Calculated properties

Compound & Case & Method & Remark & Surface stress along the cell's 7.19 Å edge (positive if tensile) [N/m] & Surface stress perpendicular to the cell's 7.19 Å edge (positive if tensile) [N/m] & Magnitude of the shear surface stress along the cell's 7.19 Å edge [N/m] \\
\hline
isolated slab with 6 metal-atom layers built from bulk P42/nmc ZrO$_{2}$ in the (101) orientation & Miller indices refer to a 3.6 × 3.6 × 5.2 Å cell, 1×2 supercell, clean surfaces & r2SCAN+rVV10 & not checked against measurements & 3.26 & 4.54 & 0.01 \\